Calculated properties

With DFT-r2SCAN, we obtain for the 30° Shockley partial dislocation in aluminum phosphide (No. 216) (Burgers vector 1/6⟨112⟩, line along ⟨110⟩, glide plane (111), core structure: glide set, with its core atoms paired along the line, dipole array with cores 19 Å apart) (remark: not checked against measurements) a shortest Al-P bond length at the P core of 2.32 Å, a d_max(Al–P) at the P core of 2.46 Å and a length of the P-P bond at the P dislocation core of 2.28 Å.